Simulation summary

r²SCAN gives orthorhombic InGa$_5$P$_6$ in #25 (remark: doubtful) an effective mass of electrons of 0.32 m_0.